According to GGA-PBEsol, Pt3Ni3GeSi5 (Pm) (+3.6% shear strain between [010] and [001]) (remark: doubtful) has a DOS within ~0.4 eV of EF of 0.271 states/eV per atom. Experiment gives CoSb2O6 (P42/mnm) a = 4.65, c = 9.276 Å (trirutile). According to GGA-PBEsol, trirutile CoSb2O6 has an a of 4.660 Å, a lattice parameter c of 9.378 Å, a D_calc of 6.499 g/cm³ and an average nearest-neighbor distance of 2.006 Å.